Compound; Symmetry; Case; Method; ZT at optimal n-type doping (T = 300 K, calculated κL)
monoclinic Te5S; C2; temperature: 300; derived from AMSET without the carriers' screening of phonons (r²SCAN's bands fitted to HSE06's, with spin-orbit coupling), and from the phonons' Boltzmann equation (r²SCAN+rVV10); 0.27
NaInSb3As; Pnma; temperature: 300; derived from AMSET without the carriers' screening of phonons (r²SCAN's bands fitted to HSE06's, with spin-orbit coupling), and from the phonons' Boltzmann equation (r²SCAN); 0.24
Li6Hf2Zr5TiNi8In6Pb2; Cm; temperature: 300, bands: hse06, carriers: electrons, doping: 19; derived from AMSET without the carriers' screening of phonons (r²SCAN's bands fitted to HSE06's, with spin-orbit coupling), and from the phonons' Boltzmann equation (r²SCAN); 0.30